A neutral missing carbon atom (next to 3 Ta and 3 Ti) in TiTa5Al2C4 in P-3m1, trigonal (48-atom cell) was studied in r²SCAN, where its N(E) within ~0.4 eV of EF equals 0.243 states/eV per atom.
A sheet of AuCoF6 was studied in GGA-PBEsol, where its IP equals 7.89 eV.
Within r2SCAN+SOC, the (1 0 1) face of Ti3Mo2Zn in P4/mmm, tetragonal (9.0 Å film) is found to have a work function Φ of 3.35 eV.
Sc2InGa2N5 in C2/m was studied in HSE, where its calculated band gap Eg equals 3.18 eV.
Within HISS, CeIrGe3 in I4mm, tetragonal is found to have a magnetization M of 0.20 μ_B/atom.
The (1 0 0) face of Ru3Rh in Imm2, orthorhombic (6.7 Å film) was studied in HSE, where its N(E) within ~0.2 eV of EF equals 0.709 states/eV per atom.
Ti3IrO in I4/mcm, tetragonal was studied in PBEsol+DMFT, where its max. long-lived d moment (PM state) equals 0.199 Bohr magnetons and its largest equal-time local magnetic moment of any d shell equals 1.582 Bohr magnetons.
Cd2HgZn2S5 in Cm, monoclinic was studied in Stillinger-Weber (force field), where its lowest zone-centre optic mode frequency (negative when imaginary) equals 70.74 cm-1.
A gold-on-cobalt substitution (site 5 of 5) in Ru2Co5Cu5 in P3m1, trigonal (6.67% Au) was studied in r2SCAN+rVV10, where its N(E) within ~0.4 eV of EF equals 0.677 states/eV per atom, its spin polarization near the Fermi level equals -17.82 %, its cell spin magnetic moment equals 26.44 Bohr magnetons and its highest spin magnetic moment among all atomic sites equals 1.956 Bohr magnetons.
Within HSE, a neutral missing vanadium atom (site 1 of 2) in V2W in P6_3/mmc, hexagonal (36-atom cell) is found to have a N(E) within ~0.4 eV of EF of 0.435 states/eV per atom.
A neutral missing nitrogen atom in Zr6C3N2 in C2/m, monoclinic (33-atom cell, from the pure elements) was studied in OFR2 (remark: doubtful: it includes the strain energy of another functional's geometry), where its formation energy equals 4.05 eV.
Ca3Hg2AsP3 in Cm was studied in PET-OMAD-S (machine-learned potential), where its transverse sound velocity vt of the polycrystalline aggregate equals 2.279 km/s and its elastic Debye temperature θD equals 270.1 K.
The (0 0 1) face of Ta8Pt in Fmmm, orthorhombic (20.5 Å film) was studied in v2-sregTM, where its N(E) within ~0.2 eV of EF equals 0.972 states/eV per atom.
Within r²SCAN, the (100) surface of Sc2ZrAl5 in I4/mmm (8.2 Å film) is found to have a N(E) within ~0.2 eV of EF of 0.483 states/eV per atom.
Within HSE, the (1 1 0) face of CdSn3Se4 in P4/mmm, tetragonal (5.9 Å film) is found to have a calculated band gap Eg of 1.05 eV.
Within r²SCAN, the (0 0 1) face of arsenopyrite-type FeAsTe (11.2 Å film) is found to have a surface energy γ of 1.03 J/m2.
A neutral missing oxygen atom (site 3 of 3) in a sheet of MnTeMoO6 (36-atom cell) was studied in HSE (remark: doubtful), where its IP equals 6.52 eV.
A neutral P-on-Ge antisite in tetragonal GeP in I4mm (32-atom cell) was studied in r²SCAN, where its N(E) within ~0.4 eV of EF equals 0.223 states/eV per atom.
Within GGA-PBEsol, Si substituting for As in RbNaPtAs2 in Cmcm (1 in 16) is found to have an energy of substitution of 0.39 eV.
Within HISS, the (0 1 0) face of α-OsP4 in P2_1/c, monoclinic (14.0 Å film) is found to have a calculated band gap Eg of 1.32 eV. In the lab, bulk OsP4 (r, CdP4 type, P21/c) shows a band gap of 0.4 eV (powder, 300 to 500 K, thermal gap, twice the resistivity activation energy, resistivity vs temperature).
A sheet of CaTlSCl in R3m (2 layers) was studied in optB88-vdW, where its cleaving energy equals 0.62 J/m2.
Within DFT-LDA, Ti substituting for Zr in 1T-ZrTe2 in P-3m1 (11.1% Ti) is found to have a N(E) within ~0.4 eV of EF of 0.356 states/eV per atom.
Sc4AuZnGa2 in R-3m was studied in HSE, where its N(E) within ~0.4 eV of EF equals 0.429 states/eV per atom.
Within HSE, Mn substituting for Zn in Cu2ZnGeTe4 in I-4 (1 in 4) is found to have a calculated width of the largest electronic gap close to EF of 0.660 eV, a calculated energy separation between the highest filled and lowest empty states of 0.660 eV, a cell spin magnetic moment of 5 Bohr magnetons and a highest spin magnetic moment among all atomic sites of 4.575 Bohr magnetons.